Simulation summary

With MS1, we obtain for the (11-20) surface of PbSnSSe (R3m) (6.3 Å film) (remark: doubtful: the cells may differ in a second way, such as a distortion that only some of them made, so their differences needn't come from the stated change) an EA of 3.8 eV.

Calculations on neutral H in an interstitial position (Hᵢ) in Hf₃GaN (Cmcm, No. 63) (30-site supercell, all Δμ = 0 relative to the elemental phases) with PET-MAD-S 1.6 (machine-learned potential) yield an E_form of -0.4 eV.

Calculations on CrMn₅ (Amm2, No. 38) with MEAM (force field) yield a Voigt–Reuss–Hill shear modulus of 35.70 GPa, a VRH Young's modulus of 98.86 GPa, a Γ-point frequency of the computational cell's topmost phonon branch of 231.2 cm^-1, a Poisson's ratio from the Hill-averaged bulk and shear moduli of 0.385, a polycrystalline longitudinal elastic wave velocity vl of 5.113 km/s and an aggregate shear-wave velocity VS of 2.215 km/s.

With DFT-PBEsol, we obtain for Pd-site Y (Y_Pd) in PdIn (Pm3̄m, No. 221) (substituted fraction x = 1/16) a mean density of states in a window of roughly ±0.4 eV centred on EF of 0.426 states/eV per atom.

With DFT (LDA), we obtain for inverse Heusler Fe₂CoGe a mean density of states in a window of roughly ±0.4 eV centred on EF of 0.811 states/eV per atom, a spin polarization P close to the Fermi level of -17.84 % and a largest on-site spin moment of 2.534 μB.

Calculations on the (101) surface of AgCu5Zn4 (P4/mmm) (8.6 Å film) with DFT-PBEsol (remark: doubtful: the k-mesh, or the interpolation on it, may be too coarse) yield a mean density of states in a window of roughly ±0.2 eV centred on EF of 0.321 states/eV per atom.

Calculations on a neutral Si-on-Mg antisite in MgRuCoSi (F-43m) (32-atom cell) with SOGGA yield a mean density of states in a window of roughly ±0.4 eV centred on EF of 0.502 states/eV per atom.

Calculations on a neutral Cr vacancy (V_Cr) in CrS₂ (R3m, No. 160) (48-atom cell, S-rich growth conditions) with DFT (LDA) (remark: doubtful: it includes the strain energy of another functional's geometry) yield an E_form of 3.8 eV.

With SOGGA, we obtain for a neutral Br vacancy (V_Br) (site 1 of 2) in Cs₄HBr₃ (Cmmm, No. 65) (32-site supercell, all Δμ = 0 relative to the elemental phases) (remark: doubtful: it includes the strain energy of another functional's geometry) an E_form of 4.0 eV.

With r2SCAN-L, we obtain for Bi-site Sn (Sn_Bi) (site 4 of 5) in Bi₅SbTe₉ (P3m1, No. 156) (substituted fraction x = 1/15) a calculated largest eigenvalue gap in the neighborhood of the Fermi level of 0.430 eV and a calculated E_gap (HOMO-LUMO) of 0.000 eV.

Calculations on NbAu₄Ag (P4/mmm, No. 123) with MS-PBEl (remark: doubtful: it includes the strain energy of another functional's geometry) yield a ΔHf of -0.1 eV/atom.

With DFT (r2SCAN), we obtain for a neutral Mo vacancy (site 1 of 4) in TiNbMo6 (Amm2) (32-atom cell, from the pure elements) an E_form of 4.5 eV.